| crystal | symmetry | case | theory | remark | highest phonon wavenumber at q = 0 (without LO–TO splitting) [cm⁻¹] |
|---|---|---|---|---|---|
| RbAgAsCl6 | C2 | - | GGA-PBEsol | without LO-TO splitting | 286 |
| C2H3CuClN | P21/m | cell parameters taken from C2H3AuClN | rVV10 | without LO-TO splitting | 3022 |